- LiGeSbTe3 (P3m1, no. 156): DFT-HSE06 calculated band gap 1.1 eV
- LiBeP (P4/nmm): DFT-HSE06 calculated band gap 1.8 eV
- BiCaO3 (P21/c, no. 14): r2SCAN+rVV10 calculated band gap 1.0 eV
- OsNa2O4 (P-62m, no. 189): r2SCANh calculated band gap 1.4 eV